DFT results

[a collision-limit estimate on ωB97M(2)//PBE0-D3(BJ)] gas-phase reaction BMe2(acac) → BMe(acac) + Me, acac: acetylacetonato (remark: not checked against measurements): log10 k_∞ (s⁻¹), upper bound, 200 °C = -7.4, log10 k_∞ (s⁻¹), upper bound, 300 °C = -2.8, log10 k_∞ (s⁻¹), upper bound, 400 °C = 0.3
[r2SCAN+rVV10] bare Mo(110), full inhibitor layer of methanesulfonic acid (bound by MeSO3H → CH3SO3* + ½ H2), 1.54 nm² cell, 5.9 molecules per nm² (remark: this method missed its lab check on layers' densities and losses): mean energy of reaction per molecule = -2.50 eV, ΔE for re-adding the most weakly bound molecule to the layer = -1.67 eV
[r2SCAN+rVV10] 5-atom copper nucleus on the clean α-MoO3(010) surface, most stable isomer lying flat on the surface (remark: may include a change of the surface itself; the program warned about an electronic state): closest Cu···Cu contact within the cluster = 2.30 angstrom, shortest adsorbate–O(surface) distance = 1.84 angstrom, net atomic charge summed over the cluster, Bader method = 2.09 e, sum of the Hirshfeld spin moments of the cluster atoms = 0.9 Bohr magnetons, adhesion energy from a single-point free-cluster reference at the supported geometry (positive if bound) = 6.23 eV
[r²SCAN] Si substituted for W at the (211) twin boundary of C11b-type WSi2, substituting on the most compressed W site, one antisite atom per 0.85 nm² (remark: not checked against measurements): segregation energy relative to a substitutional site in bulk WSi2 (negative = favorable segregation) = -1.16 eV
[optB88-vdW//rev-vdW-DF2] C6H6 adsorbed on Al-terminated Al3Ti(110) (remark: the same calculation in rev-vdW-DF2 missed its lab check): E_ad (negative = bound) = -0.59 eV, E_f (vs. CH4(g), H2(g)) = 5.69 eV
[HSE06 on r2SCAN geometries] amorphous InGaZnO4 of low density (5.24 g/cm³), Ga atom (bonded to 4 O; 3.47 Å from the defect) at an O vacancy holding one H (charge +1; as H on metal; the missing O was bonded to 2 Ga and 1 Zn; nearest metals Ga at 1.9 Å, Zn at 2.7 Å, Ga at 3.1 Å, Zn at 3.2 Å and Ga at 3.3 Å) (remark: such values missed their lab check; a learned potential made the glass; the sign means little, as η is near 1): gallium-71 quadrupolar coupling C_Q = -21.4 MHz
[rev-vdW-DF2//r2SCAN+rVV10] methylated amorphous SiO2 (a model of SiOCH), with 2.8 Si-CH3 and 1.4 OH per nm², (cyclopentadienyl)trimethoxohafnium adsorbed, 1.45 nm² cell (remark: not checked against measurements; one patch of a glass that a learned potential made; the slab may have a lower form): energy change on adsorption of the intact molecule (negative if bound) = -0.92 eV
[PBEsol ΔSCF on r2SCAN geometries] Si2N2O [Cmc21], O on N's site next to a vacancy of Si, charge -1, atom: Si with 2 O at 1.62 Å and 2 N at 1.71 to 1.73 Å, 1.6 Å from the defect (remark: such values missed their lab check; the frozen core may make Si's shifts 10 to 20% too large): ΔE_B(Si 2p) relative to the perfect crystal = -0.22 eV
[optB88-vdW//r2SCAN+rVV10] Ru (0001), bare, reaction Ru(EtCp)2 → C14H17Ru* + H* (by C-H scission; Ru(EtCp)2 = bis(ethylcyclopentadienyl)ruthenium) at a full inhibitor layer of pentanenitrile (bound by BuCN → C5H8N* + ½ H2; 2.5 per nm²), less one molecule per cell,, lateral cell area: 1.57 nm² (remark: not checked against measurements): energy of the transition state with respect to the separated reactants = -0.12 eV, activation barrier from the adsorbed state = 0.94 eV, transition-state destabilization by the inhibitor (positive if raised), inhibited minus uninhibited surface at their respective best sites = 1.55 eV, ΔE, separated reactants → adsorbed products = -0.89 eV
[LAK] LaRhAs [I41md], after r2SCAN structural relaxation: ⟨v_F⟩ = 4.31 ×10⁵ m/s
[HSE] a Ga vacancy with added H near the interface of amorphous Al2O3 on amorphous InGa3Zn2O8, 2.2 Å into the amorphous InGa3Zn2O8 from interface 1 (remark: one site in one model): total spin magnetisation in charge state 0 = 0.00 Bohr magnetons, d(H–O), shortest bond of the H atom, q = 0 = 0.982 angstrom, IAO charge on the hydrogen atom (q = 0) = 0.39 e
[GGA-PBEsol] tetragonal (P42/nmc) HfO2 with Si on 12.5% of the cation sites, stress-free, one quasi-random Hf28Si4O64 cell (remark: the same calculation in r2SCAN+rVV10 missed its lab check; the monoclinic phase is strongly distorted; the tetragonal cell is distorted, and is tetragonal only on average): relative energy (monoclinic phase = 0) = 28.2 meV per formula unit